Computed values

Calculations on SiGeO4 (P2_1/c) ((001)-plane biaxial strain: +2.25%) with PBE yield a direction-averaged hole mass m_h (harmonic mean) of 1.411 m_0, an E_strain of 10.48 meV per atom and a half-trace of the in-plane stress tensor (compression negative) of 8.310 GPa.
With PBEsol, we obtain for Pb2ZrRuO6 (Fm-3m) a formation enthalpy of -1.77 eV per atom.
With LDA+U, we obtain for α-TiNBr (under biaxial strain of +1.5% in the (001) plane, other dimensions fixed) a computed VBM–CBM gap of 0.89 eV.
When unstrained SiO2 (α-quartz, P3121) is measured, the band gap is 8.9 eV. Calculations on high quartz (SiO2) ((10-10)-plane biaxial strain: +0.75%) with PBE yield a computed VBM–CBM gap of 5.45 eV.
Calculations on Y2ScInN4 (Cm) ((001)-plane biaxial strain: -2%) with r2SCAN yield a lowest ω_opt(Γ) (< 0 if imaginary) of 118.6 cm⁻¹, a one-third of the trace of the high-frequency dielectric tensor of 8.166 and a directionally averaged long-wavelength refractive index of 2.858.
Calculations on MgY4P4O (P-43m) with HSE03 yield a computed VBM–CBM gap of 0.47 eV.
Calculations on ScInAl2O6 (R3) (uniaxially strained by -4.5% along [0001], zero transverse strain) with WC yield a CBM effective mass of 0.41 m_0.
With HSE06, we obtain for WHfSTe3 (P-3m1) a computed VBM–CBM gap of 0.00 eV.
Calculations on Y3Sc3InN7 (R3m) with PET-OMat-S (machine-learned potential) yield a cell volume per atom of 13.1 Å3/atom.
Calculations on Hf2N2ClBr (Pmm2) with PET-OMat-S+D3(BJ) (machine-learned potential) yield a lowest ω_opt(Γ) (< 0 if imaginary) of 58.74 cm⁻¹.
Calculations on CuAl3 (P4/mmm) with MACE-MPA-0 (machine-learned potential) yield a Debye temperature from elastic constants of 352.8 K.
With PW91, we obtain for Zr4MoN5 (R-3m) a density of states within about 0.2 eV of the Fermi energy of 0.441 states/eV per atom.